DFT results

At the GGA-PBE level, Ca2AuInO4 (space group P4/mmm) (in the Ca2AuGaO4 lattice) shows a mean distance to the nearest neighbour of 2.202 Å and a mean distance from the In site to its 4 nearest neighbours of 2.075 Å.
At the r²SCAN level, MgZnO2 (space group Imma) shows a volume of 10 Å³ per atom.
According to MS2, a two-dimensional crystal of WSeTe (remark: doubtful: it includes the strain energy of another functional's geometry) has a formation energy of -0.2 eV per atom.
According to GGA-PBEsol, NbRuCoAl (space group P4mm) (uniaxial strain ∥ [001]: +1%) has a theoretical band gap of 0.0 eV.
According to PBE0@PBE, a two-dimensional crystal of MoO3 (+1.5% equibiaxial in-plane strain) has a theoretical band gap of 4.2 eV.
At the GFN1-xTB (tight binding) level, WMoSe4 (space group P-6m2) (-1% biaxial strain in the (0001) plane) (remark: doubtful: it relaxed to a cell whose proportions differ from the given one's by over 8%) shows an energy relative to the unstrained cell of 2.158 meV/atom and a mean in-plane stress, positive in tension of -1.823 GPa.
According to GGA-PBE, AuNiSn2 (space group P-31m) (remark: without LO-TO splitting) has a highest zone-center phonon of 225 cm⁻¹.
At the SevenNet-0 (machine-learned potential) level, RbNi2As2 (space group I4/mmm) (remark: doubtful: it relaxed to a cell whose proportions differ from the given one's by over 8%) shows a lowest optical phonon at the zone centre (negative if imaginary) of 67.42 cm⁻¹.